First-principles data

| Crystal | Space group | System | Theory | Result |
|---|---|---|---|---|
| (100) V$_5$Ru$_2$ surface | C2/m, No. 12 | 4.6 Å film | BEEF-vdW | electronic DOS in a window of about ±0.2 eV centered on the Fermi energy 1.561 states/eV per atom |
| SrFeB | P4/nmm, No. 129 | - | optB88-vdW | electronic DOS in a window of about ±0.2 eV centered on the Fermi energy 0.754 states/eV per atom; degree of spin polarisation around E$_F$ -37.85 %; largest local spin magnetic moment μ$_{spin}$ 0.694 μB |
| (100) La$_4$GaSb surface | C2/c, No. 15 | 12.3 Å film | r²SCAN+SOC | electronic DOS in a window of about ±0.2 eV centered on the Fermi energy 1.116 states/eV per atom |
| (101) La$_2$PdGa$_{10}$ surface | I4/mmm, No. 139 | 12.9 Å film | HSE06 | electronic DOS in a window of about ±0.2 eV centered on the Fermi energy 0.262 states/eV per atom |